Relaxed structures from a DFT study of interstitial N at the Frank partial of vacancy type in Si (Fd-3m)

They can include metastable forms and reference structures, such as a clean host or a free molecule. Learned potentials proposed many of the starting structures, and made any amorphous part.

The defect in the dipole's cell (NSi616, net moment 1 μB), relaxed in r2SCAN:
617
Lattice="21.269 -20.057 -2.2998 19.0102 20.057 1.6686 0 0 15.3992" pbc="T T T"
Si 34.036 -6.046 -0.567
Si 34.042 -3.649 -0.572
Si 29.577 -3.143 -0.582
Si 36.277 -2.787 -0.589
Si 36.299 -0.392 -0.596
Si 29.718 -10.603 -0.45
Si 31.866 -7.064 -0.54
Si 22.998 -13.385 -0.354
Si 23.027 -11.033 -0.366
Si 25.256 -10.162 -0.399
Si 25.285 -7.803 -0.406
Si 20.725 -7.305 -0.369
Si 27.475 -6.797 -0.442
Si 20.711 -5 -0.377
Si 27.496 -4.42 -0.436
Si 16.336 -4.17 -0.36
Si 22.907 -4.224 -0.396
Si 22.693 -1.948 -0.374
Si 24.786 -1.122 -0.352
Si 18.433 -17.276 -0.299
Si 20.709 -16.524 -0.322
Si 20.741 -14.174 -0.325
Si 16.18 -13.325 -0.278
Si 16.194 -10.963 -0.281
Si 18.476 -10.345 -0.324
Si 18.488 -8.027 -0.341
Si 14.016 -6.881 -0.291
Si 14.032 -4.547 -0.336
Si 24.767 1.144 -0.252
Si 11.759 -9.714 -0.179
Si 11.727 -7.326 -0.156
Si 7.359 -6.053 -0.074
Si 27.032 1.399 -0.127
Si 7.392 -3.635 -0.035
Si 9.661 -2.884 -0.045
Si 2.821 -0.382 0.068
Si 0.574 0.393 0.062
Si 7.314 0.439 0.136
Si 9.55 -0.347 0.24
Si 30.665 0.364 1.221
Si 30.723 -3.911 1.335
Si 32.893 -2.866 1.349
Si 13.183 -1.363 1.26
Si 32.913 -0.425 1.287
Si 39.682 -0.378 1.343
Si 37.424 0.396 1.344
Si 30.72 -6.332 1.379
Si 15.461 -1.136 1.409
Si 32.872 3.653 1.417
Si 32.914 6.073 1.44
Si 26.371 -13.258 1.537
Si 26.397 -10.884 1.52
Si 28.579 -9.889 1.478
Si 28.614 -7.504 1.465
Si 24.11 -7.146 1.521
Si 24.098 -4.821 1.521
Si 26.276 -3.867 1.493
Si 19.595 -1.924 1.527
Si 15.437 1.13 1.507
Si 30.598 2.903 1.453
Si 28.555 7.344 1.523
Si 28.524 9.736 1.54
Si 21.862 -17.287 1.597
Si 24.121 -16.49 1.58
Si 17.316 -14.123 1.639
Si 24.143 -14.127 1.567
Si 19.594 -13.424 1.603
Si 19.62 -11.086 1.596
Si 21.873 -10.32 1.563
Si 21.887 -7.989 1.552
Si 15.102 -7.752 1.628
Si 17.391 -7.244 1.587
Si 17.41 -4.946 1.567
Si 19.627 -4.23 1.553
Si 12.965 -3.651 1.587
Si 25.932 -1.59 1.586
Si 21.734 -1.152 1.569
Si 21.618 1.148 1.59
Si 17.546 1.95 1.568
Si 23.737 1.927 1.626
Si 23.934 4.194 1.616
Si 26.235 4.605 1.596
Si 19.56 5.004 1.64
Si 26.256 6.928 1.588
Si 21.789 8.038 1.637
Si 21.802 10.357 1.645
Si 24.083 10.977 1.616
Si 24.095 13.34 1.631
Si 12.832 -10.647 1.729
Si 15.106 -10.097 1.651
Si 17.36 4.228 1.657
Si 12.778 4.422 1.73
Si 19.55 7.311 1.66
Si 14.995 7.807 1.708
Si 15.024 10.168 1.722
Si 17.253 11.042 1.689
Si 17.28 13.395 1.699
Si 19.536 14.185 1.674
Si 19.563 16.536 1.69
Si 21.836 17.29 1.676
Si 8.415 -6.997 1.835
Si 10.658 -6.367 1.794
Si 10.662 -3.947 1.838
Si 27.498 0.125 1.797
Si 12.804 6.801 1.752
Si 10.569 10.592 1.773
Si 3.977 -3.553 1.923
Si 6.248 -2.802 1.908
Si 10.695 3.147 1.93
Si 6.233 3.66 1.939
Si 6.243 6.054 1.911
Si 8.422 7.052 1.875
Si 6.2 -0.389 2.038
Si 3.963 0.407 1.997
Si 3.998 2.8 1.956
Si 10.567 0.681 2.221
Si 29.386 -0.761 2.876
Si 12.61 -0.117 3.128
Si 29.509 -3.184 3.211
Si 34.004 0.413 3.248
Si 31.846 -7.032 3.321
Si 34.026 -6.035 3.287
Si 34.026 -3.637 3.281
Si 36.263 -2.783 3.262
Si 36.263 -0.388 3.263
Si 34.012 2.831 3.332
Si 36.29 3.57 3.3
Si 29.714 -10.592 3.404
Si 25.251 -10.17 3.449
Si 25.276 -7.816 3.438
Si 27.462 -6.829 3.393
Si 27.473 -4.469 3.385
Si 16.454 -1.899 3.357
Si 14.228 1.585 3.429
Si 29.62 3.941 3.433
Si 29.623 6.374 3.433
Si 31.863 7.02 3.379
Si 18.437 -17.274 3.546
Si 20.711 -16.523 3.525
Si 20.741 -14.174 3.523
Si 22.997 -13.387 3.495
Si 23.024 -11.037 3.483
Si 18.485 -10.336 3.527
Si 18.495 -8.021 3.51
Si 20.732 -7.302 3.483
Si 20.719 -4.998 3.477
Si 14.034 -4.544 3.514
Si 16.34 -4.168 3.493
Si 22.917 -4.228 3.461
Si 22.719 -1.953 3.507
Si 18.597 -1.135 3.451
Si 18.545 1.165 3.502
Si 27.293 3.728 3.512
Si 25.181 7.769 3.536
Si 25.175 10.115 3.534
Si 27.448 10.671 3.477
Si 16.197 -13.305 3.573
Si 16.206 -10.948 3.569
Si 14.018 -6.878 3.559
Si 24.817 -1.13 3.551
Si 24.647 1.135 3.565
Si 26.865 1.481 3.588
Si 20.688 1.934 3.551
Si 13.977 3.869 3.629
Si 20.653 4.24 3.561
Si 16.166 4.82 3.597
Si 22.87 4.96 3.553
Si 16.162 7.148 3.623
Si 22.892 7.258 3.558
Si 18.389 7.994 3.594
Si 18.405 10.327 3.607
Si 20.659 11.097 3.579
Si 20.683 13.436 3.591
Si 16.131 14.14 3.628
Si 22.96 14.139 3.566
Si 16.147 16.505 3.635
Si 18.407 17.301 3.619
Si 11.762 -9.712 3.671
Si 11.729 -7.324 3.695
Si 11.667 7.499 3.692
Si 11.7 9.891 3.698
Si 13.88 10.892 3.653
Si 13.902 13.271 3.658
Si 7.36 -6.053 3.775
Si 7.392 -3.635 3.815
Si 9.661 -2.884 3.805
Si 9.55 3.895 3.849
Si 9.562 6.326 3.801
Si 2.817 -0.381 3.908
Si 0.567 0.393 3.896
Si 7.368 2.877 3.867
Si 7.314 0.441 3.987
Si 9.549 -0.347 4.09
N 29.35 -0.073 4.477
Si 13.179 -1.365 5.111
Si 30.692 -6.277 5.242
Si 30.675 -3.822 5.193
Si 32.87 -2.848 5.203
Si 32.864 -0.412 5.168
Si 39.696 -0.378 5.181
Si 37.446 0.398 5.175
Si 28.576 -9.873 5.333
Si 28.604 -7.481 5.322
Si 26.327 -3.872 5.335
Si 15.458 -1.136 5.261
Si 27.79 0.193 5.298
Si 32.909 3.701 5.283
Si 32.938 6.105 5.293
Si 21.863 -17.285 5.446
Si 24.122 -16.488 5.43
Si 24.144 -14.125 5.417
Si 26.372 -13.254 5.389
Si 19.627 -11.079 5.447
Si 26.397 -10.877 5.372
Si 21.881 -10.313 5.414
Si 21.9 -7.981 5.403
Si 17.4 -7.237 5.438
Si 24.128 -7.139 5.373
Si 17.419 -4.94 5.419
Si 24.13 -4.812 5.374
Si 19.636 -4.224 5.406
Si 12.965 -3.652 5.438
Si 19.607 -1.919 5.388
Si 26.174 -1.571 5.387
Si 21.75 -1.152 5.434
Si 15.434 1.129 5.36
Si 17.542 1.95 5.425
Si 30.649 2.986 5.397
Si 28.561 7.354 5.372
Si 28.525 9.742 5.387
Si 17.326 -14.116 5.49
Si 19.602 -13.418 5.455
Si 15.118 -10.083 5.502
Si 15.11 -7.741 5.48
Si 30.663 0.482 5.479
Si 21.703 1.149 5.489
Si 17.362 4.228 5.51
Si 23.957 4.184 5.472
Si 26.264 4.559 5.475
Si 19.563 5.004 5.494
Si 26.273 6.896 5.459
Si 19.552 7.311 5.512
Si 21.791 8.036 5.489
Si 21.803 10.355 5.497
Si 17.251 11.045 5.537
Si 24.085 10.977 5.467
Si 24.096 13.34 5.481
Si 17.278 13.397 5.546
Si 19.534 14.187 5.521
Si 19.561 16.538 5.536
Si 21.835 17.291 5.523
Si 12.845 -10.63 5.582
Si 10.658 -6.367 5.645
Si 23.85 1.913 5.55
Si 12.775 4.424 5.579
Si 12.803 6.802 5.601
Si 14.992 7.81 5.557
Si 15.022 10.171 5.569
Si 10.559 10.614 5.63
Si 8.415 -6.996 5.684
Si 10.661 -3.948 5.688
Si 8.42 7.06 5.727
Si 3.976 -3.552 5.771
Si 6.246 -2.802 5.757
Si 3.957 0.408 5.842
Si 3.996 2.801 5.804
Si 10.693 3.148 5.78
Si 6.231 3.662 5.789
Si 6.242 6.057 5.761
Si 6.195 -0.388 5.886
Si 10.563 0.682 6.07
Si 12.604 -0.116 6.977
Si 34.029 -6.038 7.13
Si 34.03 -3.641 7.119
Si 36.269 -2.783 7.104
Si 36.311 -0.387 7.091
Si 34.074 0.418 7.072
Si 31.848 -7.035 7.154
Si 29.6 -3.112 7.188
Si 16.452 -1.899 7.207
Si 34.043 2.837 7.182
Si 36.312 3.576 7.153
Si 31.884 7.044 7.234
Si 23.002 -13.381 7.346
Si 23.032 -11.028 7.335
Si 29.714 -10.591 7.251
Si 25.26 -10.155 7.303
Si 25.292 -7.795 7.296
Si 20.746 -7.288 7.332
Si 27.48 -6.783 7.261
Si 20.742 -4.98 7.324
Si 27.507 -4.4 7.271
Si 16.34 -4.167 7.342
Si 22.948 -4.206 7.307
Si 22.838 -1.919 7.325
Si 18.594 -1.136 7.301
Si 24.977 -1.12 7.335
Si 14.221 1.586 7.277
Si 29.649 4.046 7.3
Si 29.636 6.442 7.299
Si 27.449 10.673 7.327
Si 18.449 -17.272 7.4
Si 20.72 -16.52 7.377
Si 20.747 -14.17 7.375
Si 16.2 -13.308 7.424
Si 16.209 -10.947 7.42
Si 18.49 -10.331 7.377
Si 18.505 -8.012 7.359
Si 14.02 -6.876 7.409
Si 14.035 -4.543 7.365
Si 29.875 -0.657 7.37
Si 25.041 1.143 7.39
Si 18.55 1.164 7.352
Si 27.401 1.261 7.437
Si 20.694 1.933 7.402
Si 27.365 3.618 7.373
Si 20.662 4.239 7.41
Si 16.164 4.823 7.445
Si 22.882 4.956 7.4
Si 22.895 7.255 7.408
Si 25.184 7.767 7.384
Si 18.387 7.997 7.442
Si 25.177 10.113 7.384
Si 20.658 11.099 7.427
Si 20.682 13.438 7.439
Si 22.959 14.141 7.414
Si 11.763 -9.706 7.523
Si 11.731 -7.321 7.546
Si 13.975 3.871 7.477
Si 16.16 7.15 7.471
Si 11.665 7.499 7.538
Si 11.7 9.89 7.541
Si 18.404 10.329 7.454
Si 13.879 10.893 7.5
Si 13.902 13.271 7.502
Si 16.131 14.141 7.475
Si 16.148 16.505 7.479
Si 18.408 17.302 7.464
Si 7.358 -6.052 7.625
Si 9.56 6.327 7.65
Si 7.391 -3.634 7.664
Si 9.659 -2.884 7.655
Si 0.571 0.394 7.742
Si 7.366 2.877 7.716
Si 9.547 3.895 7.699
Si 2.818 -0.38 7.757
Si 7.31 0.441 7.835
Si 9.544 -0.347 7.939
Si 13.171 -1.366 8.958
Si 33.087 -0.427 9.039
Si 39.704 -0.377 9.031
Si 37.459 0.4 9.027
Si 30.726 -6.327 9.101
Si 30.752 -3.902 9.079
Si 32.929 -2.862 9.065
Si 15.448 -1.136 9.105
Si 32.917 3.679 9.129
Si 32.938 6.095 9.144
Si 26.373 -13.254 9.239
Si 26.399 -10.878 9.223
Si 28.578 -9.876 9.183
Si 28.614 -7.486 9.176
Si 24.126 -7.136 9.227
Si 24.126 -4.809 9.231
Si 19.644 -4.221 9.25
Si 26.313 -3.861 9.215
Si 19.645 -1.916 9.214
Si 21.801 -1.153 9.246
Si 30.913 0.399 9.151
Si 15.428 1.128 9.205
Si 30.656 2.944 9.183
Si 28.561 7.377 9.23
Si 28.523 9.757 9.244
Si 21.866 -17.286 9.299
Si 24.123 -16.488 9.282
Si 17.329 -14.116 9.341
Si 24.145 -14.124 9.268
Si 19.605 -13.417 9.305
Si 19.629 -11.078 9.297
Si 21.882 -10.312 9.264
Si 21.9 -7.979 9.254
Si 15.111 -7.743 9.328
Si 17.401 -7.235 9.286
Si 17.423 -4.938 9.266
Si 12.962 -3.652 9.287
Si 26.116 -1.566 9.317
Si 21.797 1.147 9.284
Si 23.973 1.888 9.314
Si 17.535 1.952 9.265
Si 23.975 4.168 9.309
Si 26.28 4.531 9.295
Si 19.563 5.007 9.337
Si 26.284 6.877 9.289
Si 21.79 8.038 9.334
Si 21.803 10.357 9.344
Si 24.084 10.978 9.314
Si 24.095 13.341 9.329
Si 12.841 -10.637 9.431
Si 15.115 -10.087 9.352
Si 17.361 4.23 9.355
Si 12.773 4.425 9.428
Si 12.801 6.804 9.448
Si 19.55 7.313 9.359
Si 14.991 7.812 9.405
Si 15.022 10.171 9.416
Si 17.25 11.046 9.385
Si 17.278 13.398 9.393
Si 19.534 14.188 9.37
Si 19.561 16.539 9.383
Si 21.835 17.293 9.371
Si 8.412 -6.993 9.537
Si 10.656 -6.366 9.495
Si 10.659 -3.948 9.538
Si 10.56 10.612 9.47
Si 3.975 -3.55 9.62
Si 6.246 -2.801 9.607
Si 27.798 0.088 9.566
Si 10.692 3.148 9.629
Si 6.231 3.662 9.639
Si 6.242 6.057 9.611
Si 8.42 7.06 9.576
Si 6.194 -0.388 9.737
Si 3.957 0.408 9.694
Si 3.996 2.801 9.655
Si 10.559 0.681 9.919
Si 29.714 -0.683 10.829
Si 12.601 -0.118 10.826
Si 31.868 -7.058 11.019
Si 34.043 -6.049 10.987
Si 34.059 -3.655 10.983
Si 29.6 -3.156 10.991
Si 36.292 -2.788 10.965
Si 16.458 -1.898 11.04
Si 36.373 -0.394 10.971
Si 34.164 0.413 10.965
Si 34.053 2.828 11.035
Si 36.317 3.577 11.004
Si 29.716 -10.594 11.102
Si 25.29 -7.799 11.146
Si 27.48 -6.796 11.112
Si 27.509 -4.42 11.121
Si 18.603 -1.135 11.119
Si 14.215 1.586 11.121
Si 29.635 3.997 11.114
Si 29.633 6.412 11.131
Si 31.877 7.033 11.082
Si 20.719 -16.521 11.229
Si 20.747 -14.171 11.226
Si 23.002 -13.382 11.197
Si 23.03 -11.03 11.185
Si 18.483 -10.339 11.226
Si 25.259 -10.158 11.153
Si 18.497 -8.02 11.209
Si 20.736 -7.296 11.182
Si 20.728 -4.989 11.175
Si 14.035 -4.543 11.212
Si 16.341 -4.166 11.187
Si 22.929 -4.215 11.16
Si 22.775 -1.933 11.191
Si 24.889 -1.114 11.232
Si 18.577 1.165 11.167
Si 20.731 1.932 11.193
Si 27.331 3.666 11.242
Si 20.663 4.237 11.248
Si 22.882 4.95 11.232
Si 22.897 7.25 11.246
Si 25.186 7.759 11.217
Si 25.177 10.108 11.225
Si 27.446 10.678 11.181
Si 18.448 -17.274 11.254
Si 16.189 -13.319 11.272
Si 16.201 -10.957 11.269
Si 14.018 -6.877 11.258
Si 24.877 1.151 11.313
Si 13.975 3.871 11.324
Si 16.164 4.824 11.291
Si 16.159 7.151 11.319
Si 18.386 7.998 11.289
Si 18.403 10.33 11.302
Si 13.881 10.891 11.349
Si 20.657 11.1 11.274
Si 13.904 13.269 11.349
Si 20.682 13.439 11.288
Si 16.133 14.14 11.323
Si 22.958 14.143 11.262
Si 16.151 16.504 11.326
Si 18.411 17.302 11.313
Si 11.761 -9.711 11.371
Si 11.729 -7.323 11.394
Si 27.161 1.36 11.448
Si 11.666 7.499 11.386
Si 11.7 9.891 11.388
Si 7.357 -6.052 11.477
Si 7.39 -3.634 11.515
Si 9.659 -2.884 11.505
Si 9.548 3.895 11.548
Si 9.561 6.327 11.499
Si 2.817 -0.381 11.609
Si 0.57 0.394 11.598
Si 7.367 2.877 11.567
Si 7.31 0.44 11.687
Si 9.546 -0.346 11.791
Si 13.185 -1.366 12.806
Si 32.971 -0.424 12.821
Si 30.728 0.361 12.768
Si 30.723 -6.326 12.944
Si 30.739 -3.896 12.913
Si 32.914 -2.864 12.9
Si 15.465 -1.136 12.949
Si 39.718 -0.38 12.899
Si 37.48 0.398 12.905
Si 28.579 -9.881 13.033
Si 28.614 -7.492 13.026
Si 15.437 1.13 13.037
Si 30.621 2.91 12.996
Si 32.891 3.658 12.968
Si 32.924 6.078 12.991
Si 24.122 -16.489 13.132
Si 24.145 -14.126 13.118
Si 26.372 -13.256 13.089
Si 19.622 -11.084 13.146
Si 26.399 -10.88 13.072
Si 21.876 -10.317 13.113
Si 21.893 -7.985 13.103
Si 17.392 -7.243 13.135
Si 24.119 -7.141 13.075
Si 17.411 -4.946 13.114
Si 24.114 -4.814 13.078
Si 19.627 -4.228 13.098
Si 26.302 -3.867 13.057
Si 12.965 -3.651 13.136
Si 19.588 -1.922 13.06
Si 21.726 -1.15 13.093
Si 21.688 1.15 13.146
Si 17.546 1.95 13.085
Si 26.266 6.902 13.144
Si 28.555 7.357 13.071
Si 28.523 9.744 13.089
Si 21.864 -17.287 13.151
Si 17.318 -14.124 13.19
Si 19.596 -13.423 13.154
Si 15.107 -10.096 13.2
Si 15.103 -7.751 13.177
Si 26.067 -1.576 13.177
Si 23.827 1.918 13.198
Si 17.362 4.228 13.2
Si 23.944 4.189 13.165
Si 26.249 4.568 13.155
Si 19.563 5.004 13.179
Si 19.55 7.311 13.203
Si 21.79 8.035 13.176
Si 21.802 10.355 13.19
Si 17.252 11.044 13.235
Si 24.082 10.979 13.157
Si 24.094 13.341 13.176
Si 17.279 13.397 13.243
Si 19.535 14.187 13.22
Si 19.561 16.538 13.235
Si 21.835 17.292 13.222
Si 12.833 -10.647 13.279
Si 10.658 -6.366 13.344
Si 12.776 4.423 13.277
Si 12.804 6.802 13.297
Si 14.993 7.81 13.255
Si 15.023 10.17 13.266
Si 10.569 10.597 13.327
Si 8.414 -6.997 13.385
Si 10.661 -3.947 13.387
Si 8.421 7.058 13.426
Si 3.975 -3.554 13.471
Si 6.245 -2.802 13.458
Si 27.699 0.117 13.466
Si 3.954 0.407 13.547
Si 3.996 2.801 13.506
Si 10.695 3.147 13.478
Si 6.232 3.661 13.49
Si 6.243 6.056 13.461
Si 6.193 -0.388 13.588
Si 10.571 0.68 13.77
Si 29.678 -0.664 14.604
Si 12.618 -0.114 14.674
Si 34.053 0.403 14.784
Si 16.45 -1.901 14.899
Si 34.025 2.82 14.879
Si 36.298 3.569 14.85
Si 31.865 7.021 14.928
Si 18.591 -1.136 14.987
Si 18.515 1.163 15.023
Si 14.241 1.587 14.969
Si 29.614 3.969 14.952
Si 29.621 6.391 14.975
Si 27.447 10.671 15.029
Si 20.648 1.938 15.053
Si 27.301 3.689 15.088
Si 20.647 4.244 15.102
Si 16.168 4.82 15.141
Si 22.864 4.967 15.091
Si 22.886 7.264 15.1
Si 25.173 7.784 15.068
Si 18.39 7.994 15.139
Si 25.171 10.124 15.075
Si 20.659 11.095 15.125
Si 20.681 13.436 15.139
Si 22.959 14.139 15.113
Si 13.978 3.87 15.175
Si 16.162 7.148 15.17
Si 11.67 7.49 15.238
Si 11.708 9.878 15.242
Si 18.404 10.327 15.153
Si 13.885 10.886 15.202
Si 13.912 13.263 15.206
Si 16.139 14.136 15.178
Si 16.16 16.5 15.186
Si 18.417 17.3 15.17
Si 9.563 6.322 15.348
Si 7.369 2.875 15.416
Si 9.551 3.892 15.397
